First-principles data

Formula, Symmetry, Functional, Remark, Harmonic average of the effective mass of holes over crystal directions [m_e]
Mg1 O2 Zn1, Cm, PBEsol, doubtful, 1.014